We ran transition-state theory on HSE06-D3(BJ)//r2SCAN+rVV10 on the reaction O-GaEt2* + O3 → O-GaEt(CH2CH2-OOOH)* (oxidant's insertion; following O-H* + GaEt3 → O-GaEt2* + C2H6; the grafted Ga is bonded to one O and one OH of the surface) on α-cristobalite SiO2(101) surface with a single-silanol density of 4.9 nm⁻² (lateral cell area of 1.63 nm²) (remark: not checked against measurements; a higher saddle may lie on the way; a lower path may exist; an electron probably moves on adsorption; one determinant describes ozone poorly; the surface has already gained unpaired spins) and found that its common logarithm of the rate constant in s⁻¹ for the adsorbed reactant to cross the barrier at 100 °C is 0.2, its common logarithm of the rate constant in s⁻¹ for the adsorbed reactant to cross the barrier at 200 °C is 2.6, its common logarithm of the rate constant in s⁻¹ for the adsorbed reactant to cross the barrier at 300 °C is 4.2 and its common logarithm of the rate constant in s⁻¹ for the adsorbed reactant to cross the barrier at 400 °C is 5.3.